Computed values

compound  space group  case  method  remark  result
InAlB2N4  I-42m  -  DFT-r2SCAN  -  enthalpy of formation -0.54 eV atom⁻¹
BaPdAlSi2  I4mm  -  DFT-r2SCAN  -  density 5.215 g/cm³; average nearest-neighbor distance 2.691 angstrom; a 4.466 angstrom; c 10.44 angstrom; average distance from the Al site to its 5 nearest neighbors 2.669 angstrom
SrPAs  Cmcm  -  DFT-HSE06  doubtful: it includes the strain energy of another functional's geometry  enthalpy of formation -0.57 eV atom⁻¹
Na2TlInBr4  P2/m  +1.5% axial strain in the [100] direction  DFT-PBEsol  without LO-TO splitting  maximum zone-center phonon frequency (no LO-TO splitting) 149 1/cm
strontium fluorotitanate  R-3m  -  DFT-r2SCAN  -  total (electronic + ionic) dielectric constant 14.5
Cu2Te2S  C2/m  -3% biaxial strain in the (001) plane  DFT-r2SCAN  -  atomic volume 22.2 Å³ per atom
PdPtH6  R-3  +1.6% (10-10) biaxial strain, out-of-plane dimension fixed  SevenNet-l3i5 (machine-learned potential)  -  minimum optical phonon frequency ω_min at the Γ point (imaginary modes negative) -381.6 1/cm
NbW  Fd-3m  -2% axial strain in the [001] direction  DFT-PBEsol  without LO-TO splitting  maximum zone-center phonon frequency (no LO-TO splitting) 257 1/cm